crystal & system & functional & remark & ΔE_onset (O K-edge XAS, relative to the same atom without the defect) [eV] & shift of the intensity-weighted mean energy of the O K-edge absorption vs. the same atom with the defect absent [eV] \\
\hline
InGaZnO₄ (amorphous) & O atom (neighbours Ga at 1.96 Å (which has 4 O), Ga at 2.00 Å (4 O), Ga at 2.02 Å (5 O), In at 2.17 Å (5 O); 2.41 Å from the defect) at an O vacancy (charge +2; the missing O was bonded to 1 In, 2 Ga and 1 Zn; nearest metals In at 2.3 Å, Zn at 2.3 Å, Ga at 2.4 Å, Ga at 2.7 Å and Ga at 2.9 Å) & LAK with a full core hole on r2SCAN geometries & such values missed their lab check; a learned potential made the glass; includes a lasting rearrangement of the glass & -0.18 & -0.38 \\